Formula, Space group, Case, Functional, Result
cubic Y2O3, Ia-3, N on O's site next to interstitial H, DFT-HSE06, transition level above valence band (+4/+3) 0.97 eV; transition level below conduction band (+4/+3) 4.69 eV; transition level above valence band (+3/0) 1.25 eV; transition level below conduction band (+3/0) 4.41 eV; transition level above valence band (0/-2) 4.53 eV; transition level below conduction band (0/-2) 1.13 eV
Bi4Si3O12, I-43d, -, DFT-r2SCAN, nearest neighbours (Si–O) 1.63 Å; nearest neighbours (Bi–O) 2.18 Å
Tl3PS4, "Pnma, No. 62", "(001)-oriented surface, top layer S, then 2 Tl, from the bulk band edges", r2SCAN+rVV10, ionization potential 5.1 eV
Pb3ZrTi2O9, "Pmm2, No. 25", "europium at the lead position (Eu_Pb), on the 1a site, fractional coordinates 0, 0, 0", r2SCAN with HSE06 band edges, unpaired electrons (charge +1) 6; unpaired electrons (charge 0) 7
BiCuO2, "P21/m, No. 11", "(11-2)-oriented surface, top layer BiO, then CuO, from the bulk band edges", DFT-HSE06, ionization potential 5.1 eV
Ba4Zr3O10, "I4/mmm, No. 139", "neutral zirconium vacancy (V_Zr), lattice site 4e, (x, y, z) = (0, 0, 0.14), at the Zr-rich chemical potential", DFT-r2SCAN, formation energy 15.7 eV
beta-Si3N4, "P63/m, No. 176", complex formed by titanium at the silicon position and a hydrogen interstitial defect (Ti_Si–H_i), DFT-HSE06, net spin moment (charge +1) 0 μB; net spin moment (charge 0) 1 μB; net spin moment (charge -1) 0 μB; net spin moment (charge -2) 1 μB
ScAsS3, Pnma, "(103) surface, ending in S over As, S, 2 S, S, ScS and ScAs, from the bulk band edges", r2SCAN+rVV10, electron affinity 4.8 eV
Ag2InGaTe4, "I-4, No. 82", "(001)-oriented surface, top layer half a plane of AgGa, then 2 Te, from the bulk band edges", DFT-HSE06, electron affinity 3.7 eV
CdGaSbSe, "R3m, No. 160", "carbon at the antimony position (C_Sb), growth conditions most conducive to defect formation", r2SCAN+rVV10 with HSE06 band edges, formation energy with Fermi level in mid gap 2.36 eV
Y2Rh3Pt, "R-3m, No. 166", "(10-11)-oriented surface, top layer half a plane of Y, then Rh2Pt", DFT-r2SCAN, work function 2.9 eV
Bi3SbO7, P-1, "Cr on Sb's site, site 1a at 0 0 0", r2SCAN with HSE06 band edges, zero phonon line (electron capture at charge -1) 1.81 eV; relaxation energy (electron capture at charge -1) 0.85 eV; mean phonon energy (electron capture at charge -1) 69 meV; lower bound on the Huang Rhys factor (electron capture at charge -1) 12.3; classical barrier to nonradiative capture (electron capture at charge -1) 0.27 eV; emission peak if radiative (electron capture at charge -1) 0.96 eV
TaTcS4, "Pm, No. 6", -, DFT-HSE06, calculated layer band gap 1.40 eV
AgIrSbO6, P-31c, "(10-12) surface, ending in 2 O over 2 O and IrSb", DFT-r2SCAN, surface energy 0.8 J/m²
NaPO3NH3, "P63, No. 173", antisite nitrogen on the oxygen sublattice (N_O), r2SCAN with HSE06 band edges, zero phonon line (electron capture at charge 0) 4.77 eV; relaxation energy (electron capture at charge 0) 1.35 eV; mean phonon energy (electron capture at charge 0) 128 meV; lower bound on the Huang Rhys factor (electron capture at charge 0) 10.5; classical barrier to nonradiative capture (electron capture at charge 0) 2.17 eV; emission peak if radiative (electron capture at charge 0) 3.42 eV
Ti3RhN, "Cmcm, No. 63", "neutral titanium vacancy (V_Ti), Ti-rich growth conditions, 4c site at fractional coordinates (0, 0.05, 0.25)", DFT-r2SCAN, unrelaxed formation energy 4.16 eV; change of net moment 0.0 μB